Computed values

r²SCAN run on CHf (space group Fm-3m), vacancy-mediated Nb diffusion, on the Hf sublattice, in a pair with one Hf vacancy (remark: not checked against measurements) finished: vacancy–solute binding energy, positive for attraction = 0.27 eV
HSE06 on r2SCAN geometries run on gallium zinc oxide (amorphous, 1 Ga per 1 Zn), Ga atom (bonded to 4 O and 1 H; to 4 O without the defect; 1.77 Å from the defect) at interstitial H (charge -1; as H on metal; nearest metals Zn at 1.6 Å, Ga at 1.8 Å, Zn at 2.4 Å, Ga at 3.0 Å and Zn at 3.1 Å) (remark: such values missed their lab check; a learned potential made the glass; usually not the lowest form at this charge) finished: NQCC C_Q for Ga-71 = 9.0 MHz
G0W0@ωB97X-D3(BJ)//ωB97X-D3(BJ) run on gaseous OsBr3, name: osmium tribromide (remark: not checked against measurements) finished: electron binding energy of occupied level 13, numbered downward from the highest with degenerate levels taken together = 12.7 eV, electron binding energy of occupied level 14, numbered downward from the highest with degenerate levels taken together = 12.8 eV, electron binding energy of occupied level 15, numbered downward from the highest with degenerate levels taken together = 13.4 eV, electron binding energy of occupied level 16, numbered downward from the highest with degenerate levels taken together = 13.9 eV, electron binding energy of occupied level 17, numbered downward from the highest with degenerate levels taken together = 13.9 eV, electron binding energy of occupied level 18, numbered downward from the highest with degenerate levels taken together = 14.0 eV
PW6B95-D3(BJ) on a saddle from the learned potential OrbMol-v2 run on gas-phase ligand exchange Pt(CH3)2(cod) + Al(N(CH3)2)3 → Pt(N(CH3)2)(CH3)(cod) + Al(N(CH3)2)2(CH3), cod: 1,5-cyclooctadiene (remark: not checked against measurements; DFT didn't confirm this saddle) finished: electronic energy of the singlet transition state relative to the separated reactants = -8.6 kJ mol⁻¹
r²SCAN run on N substituting for Si near the interface between SiO2 and Si(001), 1.5 Å into the Si from interface 2, at a site bonded to 2 O + 2 Si (remark: one site in one model; one charge is only metastable; a nearby site is lower; a lower state of another sort isn't counted; the same calculation in HSE06 missed its lab check) finished: thermodynamic transition level ε(-2/-3) relative to the Si valence band maximum = 1.17 eV
transition-state theory on r2SCAN+rVV10 run on amorphous-phase Y2O3, reaction Y-O + NH3 → Y-NH2 + H-O of one molecule with one Y-O bond, attack at the Y of one YO6 unit, on a typical 2.21 Å bond whose leaving O is shared by 4 Y at 94°, 106° and 132° to it (remark: not checked against measurements; a learned potential made the glass; other bonds change too; may be several orders of magnitude too high; the search is unsure in glasses with a metal; the highest of 2 saddles; the attacked bond doesn't fully break; includes a lasting rearrangement of the glass; no tunnelling or back reaction) finished: log10 per-bond rate (s⁻¹, equilibrated with 1 bar of gas, 25 °C) = -28.6
harmonic transition-state theory on optB88-vdW//rev-vdW-DF2 run on HCOOH* → HCO* + OH* on Mo(110) precovered with 5.3 I atoms/nm², cell cross-section 1.12 nm^2 (remark: the same calculation in rev-vdW-DF2 missed its lab check on clean surfaces' barriers; the layer rearranges into a higher form than its reference, and a lower one may exist) finished: log₁₀ of the forward rate constant k_f (s⁻¹) at 200 °C = 10.8, log₁₀ of the forward rate constant k_f (s⁻¹) at 300 °C = 11.3, log₁₀ of the forward rate constant k_f (s⁻¹) at 400 °C = 11.6, log10 of the site-normalized backward rate constant in s⁻¹ at unit coverages, 300 °C = -0.2
r2SCAN+rVV10 run on SiMe3Cl adsorbed on bare amorphous HfO2, coverage 0.84 per nm², reacted: split into SiC3H9 (on O) and Cl (on Hf), 1 Si-Cl bond opened (remark: not checked against measurements; one small patch, and a learned potential made the glass; other products may be lower) finished: energy change on reactive adsorption of the gas-phase molecule (negative if exothermic) = -3.01 eV
r²SCAN run on indium gallium oxide (amorphous, 1 In per 5 Ga), O atom (bonded to 1 In and 2 Ga; 3.21 Å from the defect) at an O vacancy (charge +2; the missing O was bonded to 1 In and 2 Ga; nearest metals Ga at 1.7 Å, Ga at 2.3 Å, In at 2.5 Å, Ga at 3.0 Å and Ga at 3.2 Å) (remark: not checked against measurements; a learned potential made the glass; without the cell's charged background, about 0.2 eV higher per unit of positive charge; with the core hole its sign may differ) finished: O 1s binding energy shift without final-state effects, relative to the O average in the defect-free film = -0.04 eV, O 1s binding energy shift without final-state effects, relative to the same atom in the absence of the defect = -0.11 eV
HISS run on interstitial H near the interface of Al2O3 on Si(001), 0.2 Å into the amorphous Al2O3 from interface 1, the upper (001) face of Si against Al2O3, bonded to 1 O at charge +1, bonded to 1 Si at charge -1 (remark: one site in one model; includes a wider rearrangement of the stack; not converged with the cell's size; its depth differs with its charge; the same calculation in HSE06 missed its lab check) finished: thermodynamic transition level ε(+1/-1) relative to the Si valence band maximum = 0.96 eV
r2SCAN+rVV10 on rev-vdW-DF2 geometries run on pristine (110) surface of rutile TiO2, ordered monolayer of the phosphonic acid C6H6F9O3P (R-PO(OH)2 → RPO3H* + H*, R = 1H,1H,2H,2H-perfluorohexyl, H* on a surface anion), 2.61 × 10¹⁴ molecules/cm², 1 per cell (remark: this kind of calculation missed its lab check; sensitive to the slab's thickness; such changes were mostly too negative) finished: change in work function after coating, taken as the vacuum-level step with band bending neglected = 0.23 eV
HSE06+D3(BJ) run on near-interface O vacancy complexed with 2 H atoms at a-HfO2/monolayer MoS2, in the amorphous HfO2, 1.1 Å away from interface 1 (remark: one site in one model; the defect moves or rebonds away from this site; a lower structure may be missing; not checked against measurements) finished: binding energy against dissociation into 2 free H atoms (positive = bound), with charge +2 conserved = 4.38 eV
PBEsol on HSE06 geometries run on rutile GeO2, complex of Si replacing Ge and a Ge-site vacancy, q = -3, S = 1/2, approximately C1 symmetry finished: integrated spin density summed over all Ge sites = -0.01 electrons, integrated spin density summed over all O sites = 1.02 electrons, integrated spin density summed over all Si sites = -0.01 electrons
r²SCAN run on CSi (space group F-43m), substitutional O on the C site at a perfect screw dislocation, Burgers vector 1/2⟨110⟩, line along ⟨110⟩, core structure: glide set, reconstructed with a double period, one defect per 12.3 Å of line (remark: this method missed its lab check in Si) finished: binding energy to the dislocation in charge state +2 (positive = attractive) = 2.02 eV, binding energy to the dislocation in charge state +1 (positive = attractive) = 2.76 eV, binding energy to the dislocation in charge state 0 (positive = attractive) = 3.23 eV
PBEsol with a finer k-mesh on r2SCAN+rVV10 geometries run on a shorted capacitor of polar (Pca21) Hf0.5Zr0.5O2 (001) between W(110) electrodes, 8 cation planes thick, ordered alloy, bcc W strained to fit the film, abrupt single-domain model, polarization counted from cubic fluorite, polarized from bottom to top, with one added H atom in the bottom electrode, one per 79 Å², neutral cell (remark: not checked against measurements) finished: added-H formation energy with H2 at 0 K as reference, no corrections = 0.38 eV
r2SCAN on HSE06 geometries run on wurtzite GaN (space group P63mc), Hg on Ga's site, charge +1, spin 1, about Cs symmetry finished: integrated spin density summed over all Ga sites = -0.04 electrons, integrated spin density summed over all Hg sites = 0.14 electrons, integrated spin density summed over all N sites = 1.90 electrons
harmonic transition-state theory on RPBE//rev-vdW-DF2 run on breakdown of CCCHCHCHCO already adsorbed on iridium (100) into CHCHCHCC* and CO* finished: log₁₀ of the forward rate constant k_f (s⁻¹) at 200 °C = 13.0, log₁₀ of the forward rate constant k_f (s⁻¹) at 300 °C = 13.1, log₁₀ of the forward rate constant k_f (s⁻¹) at 400 °C = 13.1, log10 of the site-normalized backward rate constant in s⁻¹ at unit coverages, 300 °C = -0.7
HSE run on 2H-Se2W (space group P63/mmc), N replacing Se, spin-polarized, total moment 1 μB at charge state 0 and 0 μB at charge state -1 finished: mass-weighted lattice relaxation ΔQ between the 0 and -1 charge states = 0.78 amu^½ Å, maximum ionic displacement between the 0 and -1 charge states = 0.04 Å
r2SCAN on r2SCAN+rVV10 geometries run on bare (-111) surface of monoclinic ZrO2, surface Zr atom (bonded to 6 O, and to O and C of the adsorbate; 0.9 Å below the adsorbate-free surface's top heavy atom) beside intact adsorbed CO2, adsorbed at a surface density of 0.75 × 10¹⁴ per cm² finished: ground-state QTAIM charge of Zr = 2.66 e, Bader charge on Zr in the core-hole state, including the charge of the hole = 2.69 e
RPBE//r2SCAN+rVV10 run on amorphous Si2N2O with 1.7 NH2, 3.4 OH and 3.4 NH per nm², etch step (*N)(*O)2Si(NH2) + HF(g) → (*N)(*O)SiF(NH2) + *OH (HF breaking the Si-O back bond, with a neighbouring group of the surface as the proton's relay), at the Si that starts bonded to O at 1.63, O at 1.64, N at 1.71 and N at 1.72 Å, whose 1.63 Å bond breaks, 1.18 nm² cell (remark: not checked against measurements; one patch of a glass that a learned potential made; one site of one small amorphous model; the surface is metastable, as it has a lower form) finished: adsorption energy E_ads before reaction (negative = exothermic) = -0.61 eV, E(product) − E(separated reactants) at the best site found = -0.09 eV
PBEsol on r2SCAN geometries run on NZr (space group Fm-3m), substitutional F on the N site at the coherent (111) twin boundary with the mirror plane on the cation layer (remark: not checked against measurements; the reference site may not be converged) finished: segregation energy at the site closest to the fault plane (negative = bound) = 0.033 eV, segregation energy at the lowest-energy site near the fault (negative = bound) = 0.033 eV
rev-vdW-DF2 run on clean aluminum (111) surface, ordered monolayer of the carboxylic acid C11H5F17O2 (R-COOH → RCOO* + ½ H2, R = 1H,1H,2H,2H-perfluorodecyl), 3.63 × 10¹⁴ molecules/cm², 1 per cell (remark: not checked against measurements; a thicker slab binds a little more weakly) finished: energy of reaction per attached molecule starting from the unfunctionalised substrate and the gas (negative if downhill) = -2.40 eV, ΔE_rxn per unit area (vs uncoated surface + gas, negative if exothermic) = -8.7 eV/nm²
harmonic transition-state theory on RPBE//rev-vdW-DF2 run on reaction Ru(CH3)Cp(CO)2* → Ru(CH3)(CO)2* + (Cp)* on Ru(0001) precovered with 7.5 NH per nm², cell cross-section 1.59 nm^2 (remark: the layer has a lower arrangement that the search missed; DFT didn't follow the whole path; an earlier saddle may be higher; may be too fast, as any rise to the separated fragments isn't counted) finished: log10(reaction probability per collision from the gas) at 300 °C, site blocking by the layer ignored = -29.4
r²SCAN run on amorphous Ga-Zn oxide (Ga:Zn = 5:1), O atom (bonded to 2 Ga and 1 Zn; 2.78 Å from the defect) at an O vacancy holding one H (charge -1; as H on metal; the missing O was bonded to 3 Ga; nearest metals Ga at 1.8 Å, Ga at 1.8 Å, Ga at 2.5 Å, Ga at 3.4 Å and Ga at 3.7 Å) (remark: such values missed their lab check; a learned potential made the glass; metals trap two of the electrons) finished: ¹⁷O NMR quadrupolar coupling parameter C_Q = 6.22 MHz, electric field gradient asymmetry parameter = 0.43